DFT results

DFT (PBEsol) predicts that C12H36Br2P4Tc (I-42m) (at 2 GPa) has a DOS within ~0.4 eV of EF of 0.060 states/eV per atom, an electron spin polarization in an energy window around EF of -69.36 % and a largest atomic spin magnetic moment of 0.884 μ_B.

LAK predicts that SrZrN2 (I-42d) (at 3 GPa) has an effective mass of electrons of 0.65 m0.

PET-MAD-S 1.6+D3(BJ) (machine-learned potential) predicts that BiF4 (P1) has a mean atomic volume of 15 Å³ per atom.

EAM (force field) predicts that TaW7 (Cmmm) has a polycrystalline shear modulus in the Voigt-Reuss-Hill approximation of 144.3 GPa, a Hill Young's modulus EH of 371.9 GPa, a total-energy difference E − E_Immm of -5.58 meV per atom, a VRH Poisson's ratio of 0.288, a polycrystalline longitudinal sound velocity of 5.059 km/s and a transverse acoustic velocity vT in polycrystalline form of 2.758 km/s.

DFT (r2SCAN) gives CaSiF6 (R-3) (remark: doubtful: it relaxed to a cell whose proportions differ from the given one's by over 8%) a median of the optical transition energies of 18.30 eV.

DFT (PBEsol) gives LaFeGa3 (I4mm) a net spin moment of 0.4 μB/atom.

DFT (PBEsol) gives Sc2FeIn (P4/mmm) a calculated band gap of 0.0 eV.

DFT (r2SCAN) gives Ag2Te3 (Fdd2) a minimum optical phonon frequency ω_min at the Γ point (imaginary modes negative) of 17.51 1/cm.

SevenNet-l3i5 (machine-learned potential) predicts that NaLiAgF6 (P-31c) (remark: without LO-TO splitting) has a top zone-centre optical mode of 503 1/cm.

DFT (LDA) gives CaIr2Sn7 (I4/mmm) a DOS within ~0.2 eV of EF of 0.421 states/eV per atom.

WC gives Zn2Pd6B (Fm-3m) (on the lattice of Mg2Pd6B) a DOS within ~0.2 eV of EF of 0.540 states/eV per atom.

PBEsol+SOC gives Mn4HgGaC2 (P-6m2) a DOS within ~0.2 eV of EF of 0.567 states/eV per atom, a largest atomic spin magnetic moment of 2.348 μ_B and a largest absolute orbital contribution to an atom's magnetic moment of 0.019 μ_B.